Calculated properties

trigonal Fe4InGa [P-3m1], 2 + 2 superlattice
functional: LDA
formation energy from the elements: 0.1 eV per atom